DFT results

SevenNet-l3i5 (machine-learned potential) run on MoCrB₄ (space group P6/mmm), +2.25% strain along the [11̄00] axis, no transverse cell relaxation finished: energy relative to the unstrained structure = 6.634 meV per atom, tension-positive uniaxial stress = 11.12 GPa
PBE run on InGaNAs (space group I2₁2₁2₁) finished: Debye temperature ΘD from the average sound velocity = 321.3 K